Computed values

Within HSE06, a Si vacancy neighboring a vanadium dopant on a Si site in 4H-silicon carbide in P6<sub>3</sub>mc, no. 186 (4H polytype, charge -2, spin 1/2, on the hexagonal site of Si and the quasi-cubic site of Si, about C1 symmetry, nucleus: Si with 4 C at 1.83 to 1.91 Å, 1.83 Å from the atom with the most spin, the lower in isotropic coupling's size of 2 such) (remark: the ground state is unsure) is found to have a net spin on the atom (in its Voronoi cell) of 0.005 electrons, a net s spin on the atom (in its PAW sphere) of -0.003 electrons, a net p spin on the atom (in its PAW sphere) of -0.008 electrons and a net d spin on the atom (in its PAW sphere) of 0.009 electrons. A F dopant on an O site neighboring an Al dopant on a Hf site in ordered Hf<sub>0.5</sub>Zr<sub>0.5</sub>O<sub>2</sub> in Pc, no. 7 (polar orthorhombic phase, Hf and Zr in alternate (001) planes, charge -1, spin 1/2, on the O site with 2 Hf and 1 Zr at a mean 2.11 Å, about C1 symmetry, nucleus: Zr with 7 O at 2.07 to 2.26 Å, 3.52 Å from the atom with the most spin) was studied in DD-PBE0 on HSE06 geometries, where its net spin on the atom (in its Voronoi cell) equals 0.023 electrons. Within DD-PBE0 on HSE06 geometries, a Ge dopant on a Si site neighboring a Ga dopant on a Si site in quartz (silica) in P3<sub>2</sub>21, no. 154 (charge +1, spin 1, about C1 symmetry, nucleus: Si with 4 O at 1.58 to 1.70 Å, 3.57 Å from the atom with the most spin) is found to have a net spin on the atom (in its Voronoi cell) of -0.014 electrons. Within HSE06, a Te dopant on an As site neighboring antisite As on the Ga sublattice in gallium arsenide (charge 0, spin 1/2, about C3v symmetry, nucleus: Ga with 4 As at 2.44 to 2.45 Å, 7.13 Å from the atom with the most spin, mean of 3 alike) is found to have a net spin on the atom (in its Voronoi cell) of 0.006 electrons, a net s spin on the atom (in its PAW sphere) of 0.002 electrons and a net p spin on the atom (in its PAW sphere) of 0.003 electrons. A substitutional Se atom neighboring a substitutional As atom in silicon (charge 0, spin 1/2, about C3v symmetry, nucleus: Si with 4 Si at 2.36 Å, 3.68 Å from the atom with the most spin, mean of 6 alike) was studied in r²SCAN on HSE06 geometries (remark: probably depends on the cell's size), where its net spin on the atom (in its Voronoi cell) equals 0.012 electrons. F at an interstitial site neighboring a F dopant on an O site in baddeleyite (zirconium dioxide) (charge -1, spin 1/2, on the O site with 3 Zr at a mean 2.09 Å, about C1 symmetry, nucleus: Zr with 7 O at 2.05 to 2.21 Å, 4.08 Å from the atom with the most spin) was studied in DD-PBE0 on HSE06 geometries, where its net spin on the atom (in its Voronoi cell) equals 0.009 electrons. A Hf vacancy neighboring a W dopant on a Hf site in monoclinic hafnia in P2<sub>1</sub>/c, no. 14 (charge -1, spin 1/2, about C1 symmetry, nucleus: Hf with 7 O at 2.05 to 2.21 Å, 2.11 Å from the atom with the most spin) was studied in r²SCAN on HSE06 geometries (remark: this charge is never the stable one), where its net spin on the atom (in its Voronoi cell) equals -0.015 electrons. Within r²SCAN on HSE06 geometries, an O self-interstitial neighboring a Hf dopant on an Y site in C-type yttria (charge 0, spin 1/2, on the Y site with 6 O at a mean 2.28 Å, about C1 symmetry, nucleus: Y with 7 O at 2.24 to 2.49 Å, 2.29 Å from the atom with the most spin) (remark: this charge is never the stable one) is found to have a net spin on the atom (in its Voronoi cell) of -0.005 electrons.